Calculated properties

| compound | space group | system | functional | remark | result |
|---|---|---|---|---|---|
| TiMo3N4 | P-6m2 | +3% biaxial strain in the (11-20) plane | PBE | - | density of states N(E) averaged over approximately EF ± 0.2 eV 0.463 states/eV per atom; elastic strain energy 37.03 meV per atom; half-trace of the in-plane stress tensor (compression negative) 19.11 GPa |
| SnTiSi2O8 | Cmmm, No. 65 | - | r²SCAN | - | formation energy from the elements -2.62 eV/atom |
| MoWN2 | P-3m1, No. 164 | - | PET-OMAD-S (machine-learned potential) | - | formation energy from the elements -0.51 eV/atom |
| L21 MnFe2Al | - | +0.8% uniaxial strain parallel to [110] | PBEsol | not the ground state; doubtful | density of states N(E) averaged over approximately EF ± 0.2 eV 0.452 states/eV per atom; spin polarisation near the Fermi level 82.11 % |